DFT results

Formula; Space group; System; Method; Remark; Formation enthalpy [eV/atom]
lutetium copper aluminum germanide (LuCuAl4Ge2); R-3m; -; r²SCAN; -; -0.4
SbICl6; P-421m; -; r²SCAN-L; doubtful: it includes the strain energy of another functional's geometry; -0.6
Eu-Pt compound EuPt; Cmcm; -; optPBE-vdW; doubtful: it includes the strain energy of another functional's geometry; -1.1
magnesium iridium oxide (Mg3IrO6); R-3; -; revTPSS; -; -1.8
Y-Hf-Ir compound YHfIr2; P4/mmm; -; revTPSS; doubtful: it includes the strain energy of another functional's geometry; -0.8
barium nickel germanide (BaNiGe3); I4mm; -; SevenNet-l3i5 (machine-learned potential); -; -0.5
C28F14O6; P21/c; -; SevenNet-0+D3(BJ) (machine-learned potential); -; -0.7
niobium molybdenum chromium nitride (NbMo2CrN4); P3m1; ordered, space group P3m1, 14% unlike pairs; SevenNet-0 (machine-learned potential); -; -0.6
barium bismuth sulfide (Ba6Bi3S2); I4/mmm; -; r²SCAN; -; -1.5
Sc2VPO8; Amm2; -; r²SCAN; doubtful; -3.1
ordered In1.25Ga0.25Al0.5NSb; Pm; -; PET-MAD-S 1.6 (machine-learned potential); -; 0.0
ScSi; Pnma; -; r²SCAN+SOC; -; -0.9
Rh-Cu compound RhCu5; Amm2; -; TM; doubtful: it includes the strain energy of another functional's geometry; 0.0
ordered Ti0.5Hf0.5N; R-3m; -; RPA@r²SCAN; doubtful: it includes the strain energy of another functional's geometry; -1.8
Mn-W compound Mn2W5; C2/m; -; DFT-LDA; doubtful: it includes the strain energy of another functional's geometry; 0.2
La3LuNi4Sn2; Amm2; -; SOGGA; doubtful: it includes the strain energy of another functional's geometry; -0.5